DFT results

| crystal | symmetry | system | experiment | functional | remark | result |
|---|---|---|---|---|---|---|
| Rh3Mn2Ge | P6_3/mmc, No. 194 | - | - | DFT-r2SCAN | not the ground state | stiffness matrix element C13 116.3 GPa; stiffness matrix element C33 302.2 GPa; stiffness matrix element C44 42.54 GPa; largest on-site spin moment 4.265 μB; Poisson's ratio (Voigt–Reuss–Hill average) 0.338; longitudinal wave speed c_L in a polycrystal 5.280 km s⁻¹ |
| LiHg2AlSe4 | I-4 | - | - | DFT-PBEsol | - | stiffness matrix element C13 37.29 GPa; stiffness matrix element C33 57.47 GPa; stiffness matrix element C44 19.63 GPa; Poisson's ratio (Voigt–Reuss–Hill average) 0.345; longitudinal wave speed c_L in a polycrystal 3.267 km s⁻¹; v_t (polycrystal) 1.591 km s⁻¹ |
| Ca4As2HBr | R-3m | - | - | DFT-PBEsol | - | stiffness matrix element C13 23.86 GPa; stiffness matrix element C33 29.29 GPa; stiffness matrix element C44 23.70 GPa; Poisson's ratio (Voigt–Reuss–Hill average) 0.265; longitudinal wave speed c_L in a polycrystal 4.093 km s⁻¹; v_t (polycrystal) 2.316 km s⁻¹ |
| Al2PtRh | P4/mmm, No. 123 | - | - | vdW-DF2 | - | stiffness matrix element C13 134.3 GPa; stiffness matrix element C33 201.2 GPa; stiffness matrix element C44 63.82 GPa; Poisson's ratio (Voigt–Reuss–Hill average) 0.337; longitudinal wave speed c_L in a polycrystal 4.930 km s⁻¹; v_t (polycrystal) 2.444 km s⁻¹ |
| MnSrAs | P4/nmm, No. 129 | pressure: 4.5 GPa | - | DFT-PBEsol | - | stiffness matrix element C13 40.76 GPa; stiffness matrix element C33 27.80 GPa; stiffness matrix element C44 38.38 GPa; largest on-site spin moment 1.876 μB; Poisson's ratio (Voigt–Reuss–Hill average) 0.232; longitudinal wave speed c_L in a polycrystal 3.804 km s⁻¹ |
| MgNi8 | I4/mmm, No. 139 | in the unit cell of Ni8Al | - | DFT-PBEsol | - | stiffness matrix element C13 176.2 GPa; stiffness matrix element C33 300.9 GPa; stiffness matrix element C44 143.8 GPa; largest on-site spin moment 0.502 μB; Poisson's ratio (Voigt–Reuss–Hill average) 0.299; longitudinal wave speed c_L in a polycrystal 6.389 km s⁻¹ |
| L10 titanium monoaluminide | - | - | TiAl (γ, P4/mmm): Poisson's ratio = 0.238 | rev-vdW-DF2 | - | stiffness matrix element C13 88.63 GPa; stiffness matrix element C33 171.3 GPa; stiffness matrix element C44 113.3 GPa; Poisson's ratio (Voigt–Reuss–Hill average) 0.256; longitudinal wave speed c_L in a polycrystal 7.308 km s⁻¹; v_t (polycrystal) 4.185 km s⁻¹ |
| LiTaF6 (lithium hexafluorotantalate) | P4_2/mcm, No. 132 | - | - | DFT-HSE06 | - | stiffness matrix element C13 13.38 GPa; stiffness matrix element C33 51.31 GPa; stiffness matrix element C44 3.75 GPa; Poisson's ratio (Voigt–Reuss–Hill average) 0.389; longitudinal wave speed c_L in a polycrystal 2.809 km s⁻¹; v_t (polycrystal) 1.197 km s⁻¹ |